indium phosphide (InP), Nb replacing In (Nb_In), charge +2, no free-carrier scattering, 1e20 defects/cm³ by HSE06 (partly with r²SCAN force constants) + T-matrix and Boltzmann transport (remark: the same calculation in r2SCAN missed its lab check on dopants that give free carriers; the defect's scattering is probably a little low; from a small supercell, whose images affect the defect strongly) → mean phonon-defect scattering rate from the force-constant change alone (0.5 THz) 0.068 ns⁻¹, mean phonon-defect scattering rate from the force-constant change alone (1 THz) 1.8 ns⁻¹, mean phonon-defect scattering rate from the force-constant change alone (1.5 THz) 19 ns⁻¹, mean phonon-defect scattering rate from the force-constant change alone (2 THz) 54 ns⁻¹, mean phonon-defect scattering rate from the force-constant change alone (3 THz) 58 ns⁻¹
C96H54 model of a-C:H at 36 at% H, reaction C=C + H2O → C(OH)-CH of one molecule with one C=C bond, at one 1.37 Å bond picked for a low product, with the attacked C bonded to 1 H and 2 C, and the double bond's other C to 3 C at angles of 108° and 127° to the bond by PBE0-D3(BJ) on r²SCAN+rVV10 geometries (remark: the glass is a bond-switching model) → theoretical gap of the cell at Γ (before the molecule comes) 3.67 eV, theoretical gap of the cell at Γ (with the molecule beside it, before it reacts) 3.68 eV, theoretical gap of the cell at Γ (at the transition state) 2.40 eV, theoretical gap of the cell at Γ (in the product) 3.62 eV